formula	space group	method	plasma frequency [eV]	rms Fermi velocity [×10⁵ m/s]	resistivity times mean free path [×10⁻¹⁶ Ω m²]	lowest plasma frequency [eV]	highest plasma frequency [eV]	resistivity times mean free path along best axis [×10⁻¹⁶ Ω m²]
Ti2Nb5	I4/mmm	DFT-r2SCAN	4.97	3.48	7.49	3.06	5.69	5.76
Ca2Au3ZnGa4	P-4m2	DFT-r2SCAN	6.01	8.41	11.7	5.38	6.30	10.3